Computed values

Q: What does RPBE on r²SCAN+rVV10 geometries give for single Ag atom on S-deficient freestanding monolayer 1T-ZrS2, one S atom removed from the top surface (remark: not checked against measurements)?
A: The top-to-bottom penetration barrier (E_b) from the as-landed adsorbed state is 2.97 eV and the crossing barrier from the lower face to the upper face, with the landed adatom as initial state is 1.87 eV.

Task: estimate the optB88-vdW//rev-vdW-DF2 result for the elementary step TiF* → Ti* + F* on C49-TiSi2(021) with Si termination (cell axes a < c < b) (remark: this method puts whole depositions too far uphill).
Answer: Δ_rE for separately adsorbed species 0.91 eV